Simulation summary

PBEsol gives a (010)-oriented surface of barium nickel fluoride (BaNiF4) (Cmc21) (21.6 Å film) a magnetic moment of 0.33 μB per atom.

BEEF-vdW predicts that a (010)-oriented surface of VNbO4 (Cmm2) (10.0 Å film) has a magnetic moment of 0.29 μB per atom.

HSE06 predicts that a (001)-oriented surface of Fe4Pd4Ni (I4/mmm) (5.4 Å film) has a magnetic moment of 1.75 μB per atom.

r2SCAN predicts that a thin (10-10)-oriented layer of VAl5 (about 13 Å thick ({11-20} on the underlying hexagonal axes), with Tl for the outermost Al) (remark: doubtful) has a magnetic moment of 0.24 μB per atom.

HSE06 gives a (11-20)-oriented surface of hexagonal gadolinium oxysulfide (P-3m1) (7.6 Å film) a magnetic moment of 2.80 μB per atom.

r2SCAN gives a (110)-oriented surface of Ti2FeIr (P4/mmm) (4.2 Å film) (remark: doubtful) a magnetic moment of 0.09 μB per atom.

PBEsol predicts that a (100)-oriented surface of D022 VPd3 (7.6 Å film) (remark: not the ground state) has a magnetic moment of 0.23 μB per atom.

r2SCAN predicts that Co3NiCu3 (Fmm2) has a magnetic moment of 0.87 μB per atom.